Calculations on TiSiC2 (P63mc) (-4.5% uniaxial strain along [1-100]) with GLLB-SC yield a me* of 0.50 m_0.
With r²SCAN+rVV10, we obtain for hexagonal Mg2O8Zr3 (P6_3mc, no. 186) a me* of 1.94 m_0.
With PBEsol+D3(BJ), we obtain for kyawthuite (BiO4Sb) (shear strain of +1.2% between the [010] and [001] directions) a me* of 0.72 m_0.
With PBE+D3(BJ), we obtain for α-quartz SiO2 (P3221) (+0.75% biaxial strain in the (11-20) plane) a me* of 0.50 m_0. Experimentally, SiO2 (amorphous) has an electron mass of 0.5 m_e (film, tunnelling effective mass, thermally grown thin oxide, Fowler-Nordheim tunnelling).
With GGA-PBE, we obtain for MgZnSnSiO6 (R3) a me* of 0.31 m_0.
With PBE+D3, we obtain for ZnSiN2 (R3m) a me* of 0.27 m_0.
With GGA-PBEsol, we obtain for tetragonal C4Si3Ti (P-4m2, no. 115) a me* of 0.37 m_0.
With vdW-DF-C09, we obtain for orthorhombic ordered W0.5Mo0.5O3 (Pmc2_1, no. 26) (+1.5% biaxial strain parallel to (001), zero out-of-plane strain) a me* of 0.96 m_0.
With GGA-PBEsol, we obtain for tetragonal Nb2O10TaV (P-4, no. 81) (-3.6% biaxial strain parallel to (001), zero out-of-plane strain) (remark: doubtful) a me* of 1.29 m_0.
With GGA-PBEsol, we obtain for monoclinic GaIn4N6Sc (C2/m, no. 12) (-2.4% biaxial strain parallel to (001), zero out-of-plane strain) a me* of 0.14 m_0.
Calculations on SnO2 (P6222) with r²SCAN yield a me* of 0.36 m_0. Experimentally, SnO2 (P42/mnm) has an electron mass of 0.3 m_e (density-of-states).
Calculations on trigonal BaHfS3 (P3m1, no. 156) with WC yield a me* of 0.80 m_0.
Calculations on trigonal Al2AsInP2 (P3m1, no. 156) (shear strain of +1.12% between the [1-100] and [11-20] directions) with LAK (remark: doubtful) yield a me* of 0.38 m_0.
Calculations on 15R-SZn (-1.2% uniaxial strain parallel to [11-20]) with GGA-PBEsol yield a me* of 0.17 m_0. Experiment gives unstrained SZn (phase not stated) an electron mass of 0.28 m_e (at Γ).
Calculations on ScVAs2Cl2 (Pm) with r²SCAN+rVV10 yield a me* of 5.35 m_0.
Calculations on monoclinic Al2N4ScY (C2/m, no. 12) with GGA-PBEsol (remark: doubtful) yield a me* of 0.33 m_0.